DFT results

compound  case  functional  remark  Al 2p3/2 CLS relative to the substrate component [eV]  Al 2p3/2 initial-state shift vs. the substrate line [eV]  final-state relaxation term in BE(Al 2p3/2) − BE(substrate Al 2p3/2) [eV]
amorphous Al2O3 with 7.2 F per nm²  surface Al atom (bonded to 2 F and 2 O, and to O of the adsorbate; 1.2 Å below the adsorbate-free surface's top heavy atom) beside adsorbed atomic O, coverage 0.90 per nm²  r²SCAN ΔSCF on r²SCAN+rVV10 geometries  its lab check passed, but had no case like this; one small patch, and a learned potential made the glass; the surface is metastable, as it has a lower form; a bond of the surface opens  -0.62  -1.09  0.47